Crystal  Symmetry  System  Functional  Remark  Result
clean α-Al2O3(0001)  -  surface Al atom (bonded to H and 3 O; 0.6 Å above the adsorbate-free surface's top heavy atom) beside reacted trisilylamine (split into H8NSi3 (on Al and O) and H (on Al)), surface concentration Γ = 0.73 nm⁻²  r²SCAN on r²SCAN+rVV10 geometries  other products may be lower  Bader charge of Al (ground state) 2.41 e; Bader charge of Al (with the core hole, counting its charge) 2.73 e
clean (110)-oriented NiAl surface  -  surface Al atom (bonded to 6 Ni and 2 Al, and to O of the adsorbate; 0.2 Å above the adsorbate-free surface's top heavy atom) beside intact adsorbed iPrOH, surface concentration Γ = 1.08 nm⁻²  r²SCAN on r²SCAN+rVV10 geometries  -  Bader charge of Al (ground state) 1.77 e; Bader charge of Al (with the core hole, counting its charge) 0.36 e
clean (10-10)-oriented AlN surface  -  surface Al atom (bonded to 3 N, and to Cl of the adsorbate; level with the adsorbate-free surface's top heavy atom; Al-N 1.78 to 1.90 Å, Al-adsorbate Cl 2.35 Å; one of 2 alike) beside intact adsorbed ZrCl4, surface concentration Γ = 1.08 nm⁻²  r²SCAN on r²SCAN+rVV10 geometries  -  Bader charge of Al (ground state) 2.39 e; Bader charge of Al (with the core hole, counting its charge) 2.61 e
bare RuAl(110)  -  surface Al atom (bonded to 6 Ru and 3 Al, and to F of the adsorbate; 0.1 Å above the adsorbate-free surface's top heavy atom) beside intact adsorbed TaF5, coverage 1.00 per nm²  r²SCAN on r²SCAN+rVV10 geometries  -  Bader charge of Al (ground state) 1.99 e; Bader charge of Al (with the core hole, counting its charge) 0.75 e
clean (111) surface of rhodium  -  Al atom (in C2H6Al; bonded to 2 C, and to 3 Rh of the surface) of reacted AlHMe2 (split into C2H6Al (on Rh) and H (on Rh)), surface concentration Γ = 1.01 nm⁻²  r²SCAN on r²SCAN+rVV10 geometries  other products may be lower  Bader charge of Al (ground state) 2.08 e; Bader charge of Al (with the core hole, counting its charge) 1.36 e; adsorbate's gain of Bader electrons with the core hole (which overstates the charge transfer) 1.50
indium phosphide (InP)  F-43m  Al_In at the (110) APB, translated along the interface relative to the ideal geometry, total charge 0  r2SCAN  -  Bader charge of Al (on the site nearest the fault plane) 1.96 e; distance from Al to its nearest atom (on the site nearest the fault plane) 2.383 Å; Bader charge of Al (far from the fault) 2.18 e; distance from Al to its nearest atom (far from the fault) 2.402 Å; relaxation volume (far from the fault) -11.9 Å³